PBEsol on r2SCAN geometries gives vacancy-mediated Cr diffusion in CW2 in P-31m (W-site substitutional–vacancy pair, vacancy also on the W site) (remark: not checked against measurements; activation energies built on it missed their lab check) a migration barrier (along [001]) of 2.51 eV, a upper bound on the migration barrier (in all three dimensions) of 2.61 eV and a top of the highest hop in which the guest moves (above the lowest guest-vacancy pair) of 2.22 eV.
optB88-vdW on rev-vdW-DF2 geometries predicts that an ordered monolayer of the alkene C10H20 (C-H* + R-CH=CH2 → C-CH2CH2R*, R = octyl) on H-passivated diamond(111) surface, with every outermost C atom capped by one H (remark: not checked against measurements; a small difference, which magnifies errors) has a reaction energy per added molecule (on going from 3.65 to 4.56 per nm², negative if favourable) of -1.8 eV and a reaction energy per added molecule (on going from 4.56 to 5.21 per nm², negative if favourable) of -1.0 eV.
harmonic transition-state theory on RPBE//rev-vdW-DF2 predicts that SiH(CH3)3* → Si(CH3)3* + H* on Ir(111) already carrying 7.8 × 10¹⁴ Si adatoms/cm² (slab area 1.03 × 10⁻¹⁴ cm² per cell) (remark: may be too fast, as any rise to the separated fragments isn't counted; the reactant is unbound in this method, so this means little) has a log10 of the forward rate constant in s⁻¹ (200 °C) of 8.4, a log10 of the forward rate constant in s⁻¹ (300 °C) of 9.0 and a log10 of the forward rate constant in s⁻¹ (400 °C) of 9.4.
HSE06 predicts that Bi on Ti's site in anatase TiO2 in I41/amd (net spin 1 μB at charge 0 and 0 μB at charge -1) (remark: one charge is never the lowest (negative U); the host also self-traps holes; such energies were too low in their lab check) has a vertical emission energy if radiative (hole capture at charge -1) of 1.44 eV and a vertical photoionization energy (hole release from charge 0) of 3.27 eV.
harmonic transition-state theory on r2SCAN+rVV10//rev-vdW-DF2 predicts that RhCl(CO)2* → RhCl(CO)* + CO* on Rh(211) precovered with 5.6 Cl atoms/nm² (slab area 1.07 × 10⁻¹⁴ cm² per cell) (remark: the same calculation in rev-vdW-DF2 missed its lab check on clean surfaces' barriers; the layer rearranges into a higher form than its reference, and a lower one may exist; any barrier to entering the layer is left out; the slab's lower magnetic state isn't used; may be too fast, as any rise to the separated fragments isn't counted) has a log10 of the reaction probability per collision from the gas (300 °C, if the layer doesn't block it) of 0.0.
r2SCAN predicts that a Ga atom (bonded to 4 O; 3.90 Å from the defect) at an O vacancy (charge +2; the missing O was bonded to 3 In and 2 Zn; nearest metals In at 2.3 Å, Zn at 2.5 Å, In at 2.5 Å, Zn at 2.5 Å and In at 2.6 Å) in amorphous 4:1:1 indium-gallium-zinc oxide (remark: such values missed their lab check; a learned potential made the glass; includes a lasting rearrangement of the glass) has a quadrupole coupling C_Q of ⁷¹Ga of 21.0 MHz and a field-gradient asymmetry η of 0.89.
HSE06 predicts that the F_{O}–H_{i} pair in theta-Al2O3 in C2/m (charge +1, spin 1/2, on the O site with 3 Al at a mean 1.83 Å, about C1 symmetry, nucleus: O with 3 Al at 1.77 to 1.87 Å, 2.28 Å from the atom with the most spin) (remark: this charge is never the stable one) has an isotropic ¹⁷O hyperfine coupling a of -34.3 MHz, an axial ¹⁷O hyperfine coupling b (A∥ = a + 2b) of -6.17 MHz, a quadrupole coupling eQVzz/h of ¹⁷O of 3.31 MHz, a field-gradient asymmetry η of 0.16, a net spin on the atom (in its Voronoi cell) of 0.035 electrons and a net s spin on the atom (in its PAW sphere) of 0.004 electrons.
ωB97M-V/SMD//B3LYP-D4 with no outer waters gives the water-solvated [WO(C6H4O2)(C6H5O2)2] complex (distorted octahedral, singlet, ligand bound by 4 phenolic O and 1 phenolic OH, protonated at coordinated phenolic O and phenolic O; ligand, in any protonation state: catecholate) an intrinsic atomic orbital charge on W of 2.10 e, a mean intrinsic atomic orbital charge per C6H5O2 ligand of -0.31 e, an intrinsic atomic orbital charge on the C6H4O2 ligand of -0.88 e, an intrinsic atomic orbital charge on the oxo ligand of -0.60 e and an intrinsic atomic orbital charge on the most positive H of 0.449 e.
HSE06 predicts that the Al_{Mg}–Va_{Mg} pair in rock-salt MgO (energetically preferred configuration in each charge state) (remark: not checked against measurements) has a lowest principal value of the elastic dipole (positive if it expands the crystal) (charge -1, Fermi level at the valence band top) of -4.0 eV, a middle principal value of the elastic dipole (positive if it expands the crystal) (charge -1, Fermi level at the valence band top) of -1.6 eV and a highest principal value of the elastic dipole (positive if it expands the crystal) (charge -1, Fermi level at the valence band top) of -1.2 eV.
ωB97M-V/C-PCM//B3LYP-D4 predicts that the HF2⁻/NH4⁺ etching of the Ge-H bond of the GeH2(GeH3)-H cluster (model for Ge) in water (reactants plus 3 explicit H2O, preformed etchant complex conc. 1 M, direct non-adduct route) (remark: this method missed its lab check) has a Gibbs energy of the reactant complex relative to the separated reactants (25 °C) of 37.1 kJ/mol, a Gibbs energy of the transition state relative to the separated reactants (Ge-F forms, Ge-H breaks and H transfer, 25 °C) of 135.2 kJ/mol and a Gibbs energy of the product complex relative to the separated reactants (25 °C) of 25.9 kJ/mol.
r2SCAN+rVV10 predicts that t-HfO2 (P42/nmc) with 3.12% N on the anion sites and 1.56% compensating O vacancies (per O site) (coherent with the polar phase's (111) plane at 0% biaxial strain, in its own energetically preferred orientation, Hf32O61N2 simulation cell) (remark: this method missed its lab check; the tetragonal cell is distorted, and is tetragonal only on average) has an energy relative to the polar Pca21 film of 54.9 meV per formula unit.
r2SCAN predicts that the 48 In atoms in a-InGaO (In:Ga = 2:1) (sample 6, generated by quenching, no defect introduced) (remark: not checked against measurements; a learned potential made the glass) has a mean initial-state In 1s binding-energy shift (of the 20 bonded to 5 O, relative to the mean of all) of 0.02 eV and a mean initial-state In 1s binding-energy shift (of the 26 bonded to 6 O, relative to the mean of all) of -0.02 eV.